DFT results

Hf4N (Pm-3m), -2.25% axial strain in the [001] direction
functional: HSE03
calculated energy gap: 0.00 eV

Zn3V (Fm-3m)
functional: r2SCAN+D3(BJ)-ATM
mean density of states in a window of roughly ±0.2 eV centred on EF: 0.399 states/eV per atom
average Fermi velocity: 4.641 10⁵ m/s
spin polarisation of the electronic states near the Fermi level: 47.79 %

Fr2RbK3H6 (Cm)
functional: r2SCAN+rVV10
calculated energy gap: 2.65 eV

MoVN2 (P312)
functional: r2SCAN-L
mean density of states in a window of roughly ±0.4 eV centred on EF: 0.493 states/eV per atom

Y2C3N6 (C2/m), under biaxial strain of +2.4% in the (001) plane
functional: PBEsol
cell volume per atom: 13.0 Å³/atom

Pb4S2SeTe (P4mm)
functional: v2-sregTM
directionally averaged hole effective mass (harmonic mean): 0.423 m0

Al3CuNi2 (Cmmm)
functional: r2SCAN
lowest optical-branch frequency at the BZ center (negative for an imaginary mode): 86.76 cm-1

MgZnSSe (Pmm2)
functional: CHGNet 0.3.0 (machine-learned potential)
cell volume per atom: 23.4 Å³/atom